DFT results

At the r2SCAN level, Mg3MoN4 (No. 31) shows a flatness of the equilibrium crystal shape of 1.17 and a ⟨γ⟩_Wulff of 1.43 J/m².